Calculated properties

The reaction Hf(NMe2)4 → Hf(NMe2)3* + NMe2* (Hf(NMe2)4 = tetrakis(dimethylamido)hafnium) at a full inhibitor layer of (dimethylamino)trimethylsilane (bound by SiMe3(NMe2) + H* → SiC3H9* + C2H7N; 3.1 per nm²) on m-HfO2(-111) with surface hydroxyls present as bridging OH (2.3 nm⁻²) and terminal OH (2.3 nm⁻²) (1.31 nm² cell, gas at 10 Pa) was studied in transition-state theory on r2SCAN+rVV10 (remark: not checked against measurements; from a constrained structure, not a true saddle; with estimated vibrations), where its base-10 logarithm of the unimolecular rate constant from the adsorbed state in s⁻¹ at 250 °C equals -37.0.